formula, system, theory, remark, "electron-impact ionization rate constant (Maxwellian EEDF, T_e = 2 eV) [m³/s]", "electron-impact ionization rate constant (Maxwellian EEDF, T_e = 3 eV) [m³/s]", "electron-impact ionization rate constant (Maxwellian EEDF, T_e = 5 eV) [m³/s]", "electron-impact ionization rate constant (Maxwellian EEDF, T_e = 10 eV) [m³/s]"
gaseous SiF2, name: silicon difluoride, binary-encounter-Bethe (BEB) theory on Hartree-Fock orbitals with an ωB97M-V threshold, not checked against measurements, 6.3e-17, 5.7e-16, 4.1e-15, 2.4e-14